{"compound": "Ge12 Si1 Sn3", "space_group": "P3m1", "method": "MACE-MPA-0 (machine-learned potential)", "bulk elastic modulus [GPa]": 64}
{"compound": "Au3 Bi3 Se1 Te5", "space_group": "Cm", "method": "PET-OMAD-S (machine-learned potential)", "remark": "doubtful: the cells may differ in a second way, such as a distortion that only some of them made, so their differences needn't come from the stated change", "bulk elastic modulus [GPa]": 34}
{"compound": "Mn1 Nb5", "space_group": "P4/mmm", "method": "PET-OMat-S (machine-learned potential)", "bulk elastic modulus [GPa]": 185}
{"compound": "O1 Po1 Sr2", "space_group": "P4/nmm", "method": "BEEF-vdW", "bulk elastic modulus [GPa]": 38}